Computed values

Task: estimate the r²SCAN+rVV10 with HSE06 band edges result for C2/c LaNbO4(010) on Pnma Bi2S3(100).
Answer: valence-band edge of LaNbO4 above that of Bi2S3 -1.90 eV

Q: What does r²SCAN+rVV10 with HSE06 band edges give for hexagonal silicon nitride (0001)/β-Zr2N2S (0001)?
A: The valence-band edge of Si3N4 above that of Zr2N2S is -0.31 eV and the conduction-band edge of Si3N4 above that of Zr2N2S is 4.05 eV.